BiSb3O2S4 [Cm]; HSE06 (remark: doubtful: it includes the strain energy of another functional's geometry); energy of mixing from Bi2OS2 and Sb2OS2 in the Cmc21 structure: 3.196 meV/atom